Simulation summary

When a V<sub>Si</sub><sup>0</sup> center in InScSi<sub>2</sub>O<sub>7</sub> [C2] (vs. pure elements, 33 atoms/cell) is calculated with PET-OMat-S+D3(BJ) (machine-learned potential), the formation energy is 15.04 eV.
We ran AM05 on a V<sub>O</sub><sup>0</sup> center in nickel oxide [R-3m] (oxygen-rich, 28 atoms/cell) (remark: doubtful: it includes the strain energy of another functional's geometry) and found that its formation energy is 2.21 eV.
We ran MACE-MPA-0 (machine-learned potential) on a neutral Sr vacancy in SrTiGeO5 [P21/c] (32-atom cell, from the pure elements) and found that its formation energy is 8.90 eV.
When a V<sub>Te</sub><sup>0</sup> center in magnesium telluride [Fm-3m] (tellurium-rich, 54 atoms/cell) is calculated with DFT-LDA (remark: doubtful: it includes the strain energy of another functional's geometry), the formation energy is 2.51 eV.
We ran DFT-LDA on a Cu<sub>i</sub><sup>0</sup> center in Ge<sub>9</sub>Si [R3m] (silicon-rich, 40 atoms/cell) (remark: doubtful: it includes the strain energy of another functional's geometry) and found that its formation energy is 1.35 eV.
When a V<sub>Al</sub><sup>0</sup> center (next to 6 Al, 2 Cu, 3 Mo and 1 Ta) in Al<sub>6</sub>Cu<sub>2</sub>Mo<sub>2</sub>Ta [Cm] (vs. pure elements, 33 atoms/cell) is calculated with DFT (PBE), the formation energy is 2.20 eV.
We ran PET-OMat-S+D3(BJ) (machine-learned potential) on a V<sub>Ni</sub><sup>0</sup> center in NiBrI [R3m] (vs. pure elements, 24 atoms/cell) and found that its formation energy is 0.74 eV.
When a V<sub>K</sub><sup>0</sup> center (site 2 of 2) in NbTa<sub>2</sub>K<sub>3</sub>O<sub>9</sub> [P4/mmm] (vs. pure elements, 30 atoms/cell) is calculated with DFT (PBE) (remark: doubtful: it includes the strain energy of another functional's geometry), the formation energy is 3.97 eV.
When a P<sub>i</sub><sup>0</sup> center in MgKP [P4/nmm] (vs. pure elements, 24 atoms/cell) is calculated with DFT-LDA (remark: doubtful: it includes the strain energy of another functional's geometry), the formation energy is 1.61 eV.
We ran PBE+D3(BJ) on a V<sub>H</sub><sup>0</sup> center in HAlO<sub>2</sub> [Cmc2<sub>1</sub>] ((010) biaxial strain ε = +0.8%, 32-atom cell, relative to the pure elements) and found that its formation energy is 3.10 eV.
When a neutral Zr vacancy (8-fold site) in Zr3GeO8 [I-42m] (24-atom cell, from the pure elements) is calculated with MACE-MPA-0+D3(BJ) (machine-learned potential), the formation energy is 16.25 eV.
When an Y<sub>Ta</sub><sup>0</sup> center (site 2 of 2) in Ta<sub>2</sub>ScYO<sub>8</sub> [P2] (vs. pure elements, 24 atoms/cell) is calculated with PET-OMat-S (machine-learned potential), the formation energy is 4.17 eV.
We ran DFT-LDA on a V<sub>Al</sub><sup>0</sup> center (site 2 of 4) in Al<sub>4</sub>Se<sub>3</sub>S [P3m1] (vs. pure elements, 32 atoms/cell) (remark: doubtful: it includes the strain energy of another functional's geometry) and found that its formation energy is 2.54 eV.
We ran DFT (r2SCAN) on a V<sub>Si</sub><sup>0</sup> center in titanium monosilicide [Cmmm] (titanium-rich, 32 atoms/cell) and found that its formation energy is 0.88 eV.
We ran MACE-MPA-0 (machine-learned potential) on a V<sub>Au</sub><sup>0</sup> center in cubic Laves phase BiAu<sub>2</sub> (gold-rich, 24 atoms/cell) and found that its formation energy is 0.38 eV.
When a neutral O interstitial in Mg3ZnO4 [R-3m] (32-atom cell, from the pure elements) is calculated with MACE-MPA-0 (machine-learned potential), the formation energy is 2.22 eV.
When a V<sub>B</sub><sup>0</sup> center (3-fold site) in B<sub>2</sub>CSe [R3m] (vs. pure elements, 28 atoms/cell) is calculated with DFT (PBE), the formation energy is 2.56 eV.
When a Sn<sub>i</sub><sup>0</sup> center in Si<sub>4</sub>Sn<sub>3</sub>Ge [P-43m] (vs. pure elements, 32 atoms/cell) is calculated with DFT (r2SCAN), the formation energy is 3.85 eV.
When a N<sub>i</sub><sup>0</sup> center in Ti<sub>3</sub>HfN<sub>4</sub> [R-3m] (vs. pure elements, 32 atoms/cell) is calculated with PET-OMAD-S (machine-learned potential), the formation energy is 4.36 eV.
We ran r2SCAN+SOC on a V<sub>N</sub><sup>0</sup> center (site 4 of 5) in Nb<sub>5</sub>TaZr<sub>2</sub>N<sub>5</sub> [Pmm2] (vs. pure elements, 26 atoms/cell) (remark: doubtful: it includes the strain energy of another functional's geometry) and found that its formation energy is 3.01 eV.
When an O<sub>i</sub><sup>0</sup> center in α-quartz silica [P3<sub>1</sub>21] (oxygen-rich, 27 atoms/cell) is calculated with DFT (PBEsol), the formation energy is 2.01 eV.
When an Al<sub>Ga</sub><sup>0</sup> center in AlGaP<sub>2</sub> [R3m] (vs. pure elements, 28 atoms/cell) is calculated with LAK (remark: doubtful: it includes the strain energy of another functional's geometry), the formation energy is -0.36 eV.
When a V<sub>C</sub><sup>0</sup> center (next to 6 Hf) in ZrHf<sub>4</sub>C<sub>5</sub> [C2/m] (vs. pure elements, 30 atoms/cell) is calculated with PET-OMat-S (machine-learned potential), the formation energy is 1.15 eV.
We ran DFT (PBE) on a Hf<sub>i</sub><sup>0</sup> center in monoclinic hafnium oxide [P2<sub>1</sub>/c] (hafnium-rich, 24 atoms/cell) (remark: doubtful: it includes the strain energy of another functional's geometry) and found that its formation energy is 6.03 eV.